Q: What does PBE+D3(BJ) give for SnBi2Sb2Te7 in P-3m1 (remark: doubtful: the gap is so narrow that the bands may be crossed or inverted)?
A: The calculated band gap is 0.12 eV.